Simulation summary

Formula; Case; Theory; Remark; Result
HfO2/SiO2 gate stack on Si(110); "Si atom (bonded to 1 H at 1.49 Å and 3 Si at 2.33 to 2.35 Å; 0.7 Å into the Si from the Si/SiO2 interface at the channel's upper face) in a stack"; PBEsol ΔSCF on HSE06 geometries; "atoms' shifts narrowly missed their lab check; one small model of the interface; the frozen core made Si's shifts 12% too large in test molecules"; "ΔBE(Si 2p) vs. the mean in the Si interior -0.04 eV; initial-state Si 2p core-level shift with respect to the average line position in the Si interior -0.35 eV; total minus initial-state Si 2p core-level shift (both relative to the mean line inside the Si) 0.31 eV"
electron ionization of gaseous RhO(OH)2 with neutral loss of RhO(OH) to leave OH⁺ and 2 free electrons; -; PBE0-D3(BJ)//ωB97X-D3(BJ); not checked against measurements; reaction threshold energy from thermochemistry at 0 K 15.94 eV